Computed values

Crystal, Case, Theory, Remark, Result
OH-terminated amorphous SiO₂ (4.1 OH nm⁻²), "MoCl5 adsorbed on a full inhibitor layer of butanoic acid (bound by nPrCOOH + OH* → C4H7O2* + H2O; 3.4 per nm²), A = 1.45 nm², P = 10 Pa", transition-state theory on HSE06-D3(BJ)//r2SCAN+rVV10, not checked against measurements; one patch of a glass that a learned potential made; the slab has a lower form; with estimated vibrations, "log10 of the equilibrium fractional coverage by the intact molecule, ignoring reactions (400 °C) -4.0"
clean (100)-oriented TiN surface, "reaction [C2H3O2]* + Ru(EtCp)(dmpd) → dmpd* + [C2H3O2]Ru(EtCp)* (Ru(EtCp)(dmpd) = (2,4-dimethylpentadienyl)(ethylcyclopentadienyl)ruthenium) at a full inhibitor layer of acetic acid (bound by AcOH → C2H3O2* + ½ H2; 5.6 per nm²), less one molecule per cell,, A = 1.78 nm², P = 10 Pa", transition-state theory on r2SCAN+rVV10, "not checked against measurements; from a constrained structure, not a true saddle; with estimated vibrations", log10 of the prefactor of the reaction from the adsorbed state in s⁻¹ (250 °C) 13.6; log10 of the rate constant of the reaction from the adsorbed state in s⁻¹ (250 °C) -29.7
gas-phase dissociative ionization e⁻ + SiMe2(NMe2) → SiMe(NMe2) + CH3⁺ + 2 e⁻, -, B2GP-PLYP-D3(BJ)//ωB97X-D3(BJ), not checked against measurements, thermochemical threshold energy at 0 K 11.79 eV
surface reaction Al(CH₃CH(CH₂)CH₃)F₂(ads) → Al(CH₃CH(CH₂)CH₃)F(ads) + F(ads) on IrAl(110) with Al/Ir termination, -, RPBE//rev-vdW-DF2, this method puts whole depositions too far uphill, reaction energy (each species adsorbed separately) 0.62 eV